DFT results

MgNi2WN4 (I4/mmm) by DFT (r2SCAN) => net moment 0.00 μB per atom
B3AsO6 (Pnn2, no. 34) by DFT (r2SCAN) => energy of formation -2.10 eV per atom